DFT results

crystal, theory, remark, gate dielectric density [g cm⁻³], electronic contribution to the insulator's dielectric constant
Mg₀.₇Al₀.₃O₁.₁₅ on top of 4H-SiC, r2SCAN, a learned potential made the glass, 2.89, 2.76
amorphous Ca0.6Si0.4O1.4 on GaN, r2SCAN, a learned potential made the glass, 2.73, 2.67
B₀.₇Y₀.₃O₁.₅ on top of GaN, r2SCAN, a learned potential made the glass, 3.01, 2.67
Al₀.₉Ti₀.₁O₁.₅₅ on top of GaN, r2SCAN, a learned potential made the glass, 2.78, 2.71